DFT results

crystal & space group & system & theory & volume [Å³/atom] \\
\hline
cubic Li3Bi & Fm-3m & +1.2% biaxial strain in the (001) plane & PBEsol & 18.5 \\